First-principles data

intermetallic Y2RhPtGa4 (Amm2)
functional: DFT (r2SCAN)
hyperbolic window width: 0.00 eV
interband ε2 averaged over 800–2500 nm: 23

intermetallic CaMg3Ga2 (Immm)
functional: DFT (r2SCAN)
hyperbolic window width: 0.00 eV
interband ε2 averaged over 800–2500 nm: 24

intermetallic CuAl2 (I4_1/amd)
functional: DFT (r2SCAN)
hyperbolic window width: 0.00 eV
interband ε2 averaged over 800–2500 nm: 53

intermetallic Ca2LaMg (P4mm)
functional: DFT (r2SCAN)
hyperbolic window width: 0.00 eV
interband ε2 averaged over 800–2500 nm: 37

intermetallic Sc2Ni2Ga (C2/c)
functional: DFT (r2SCAN)
hyperbolic window width: 0.00 eV
interband ε2 averaged over 800–2500 nm: 40

intermetallic Y2RhIn8 (P4/mmm)
functional: DFT (r2SCAN)
hyperbolic window width: 0.00 eV
interband ε2 averaged over 800–2500 nm: 40

intermetallic SrPd2Sn (R-3m)
functional: DFT (r2SCAN)
hyperbolic window width: 0.53 eV
interband ε2 averaged over 800–2500 nm: 4.5

intermetallic CaCu2Al9 (I4_1/amd)
functional: DFT (r2SCAN)
hyperbolic window width: 0.00 eV
interband ε2 averaged over 800–2500 nm: 96